First-principles data

Crystal  Space group  System  Theory  Energy difference ΔE with respect to the unstrained lattice [meV atom⁻¹]  Stress along the uniaxial loading direction (positive for tension) [GPa]
Co<sub>6</sub>HfGe<sub>3</sub>Si<sub>3</sub>  #187  +1.5% strain applied along the [11-20] axis  MACE-MPA-0 (machine-learned potential)  2.247  3.736